First-principles data

1. monoclinic Ta₄V₃ (space group C2/m): PET-OMat-S (machine-learned potential) V/N 16.3 Å3/atom
2. Co2Pt2Ni3 (space group I4/mmm): DFT-PBEsol V/N 11.9 Å3/atom
3. Y₅Te, (110) slab, ~13 Å thick, outermost Y replaced by Lu: v2-sregTM WF 3.08 eV
4. orthorhombic MgSc₅Cu₃Ni₃ (space group Imm2): hybrid DFT (HSE06) calculated band gap 0.00 eV
5. tetragonal Ca₂Pt₄GaSn₃ (space group P4̄m2), point defect Caᵢ×, supercell of 30 atoms: DFT (r2SCAN) maximum displacement of a host atom from its unrelaxed position 2.442 Å
6. monoclinic ordered Y₃Sc₀.₅Al₀.₅N₄ (space group P2/m), point defect V_Y× (site 3 of 4), 32-atom supercell, elemental reference states: r2SCAN+D3(BJ)-ATM defect formation energy 9.22 eV
7. Rb5AgAs2 (space group R-3m): PET-OMat-S (machine-learned potential) wavenumber of the lowest-lying optical phonon at the Brillouin zone centre (negative if imaginary) 32.42 cm⁻¹
8. CoGaGe, (110) slab, thickness ≈ 10 Å, indices referred to the ordered cell, Mn substituted for the outermost Co: PBEsol+DMFT maximum long-time d-shell magnetic moment in the paramagnetic phase 3.187 Bohr magnetons, max. d-shell μ_inst 3.387 Bohr magnetons
9. Ca5NbN4F2 (space group Amm2): optPBE-vdW electronic density of states near the Fermi level (within about 0.4 eV) 0.201 states/eV per atom
10. orthorhombic Y₂Cu₂O₂SeS (space group Imma): r2SCAN+rVV10 directionally averaged hole effective mass (harmonic mean) 0.776 m_0
11. monoclinic Cs₂NaVO₄ (space group P2₁/m), (010) surface, film 9.2 angstroms in thickness: r2SCAN+D3(BJ) calculated minimum direct energy gap 3.991 eV
12. Ba3YSb2O9 (space group P-3m1), neutral O vacancy (next to 2 Sb), 30-atom cell, from the pure elements: hybrid DFT (HSE06) (remark: doubtful: it includes the strain energy of another functional's geometry) defect formation energy 2.71 eV